{"formula": "TlHg2Ca4KC16", "sg": "C2/m", "xc": "r2SCAN+rVV10", "average volume per atom [Å³ per atom]": 15.5}
{"formula": "TaTi2Li5Si3O15", "sg": "Cmme", "xc": "DFT (r2SCAN)", "average volume per atom [Å³ per atom]": 10.5}
{"formula": "NbV3O10", "sg": "Pmn21", "case": "(100) surface", "xc": "DFT (r2SCAN)", "γ_surf [J m⁻²]": 0.47}
{"formula": "BiDy3Rb4O8", "sg": "P63/mmc", "xc": "hybrid DFT (HSE06)", "average volume per atom [Å³ per atom]": 17.4}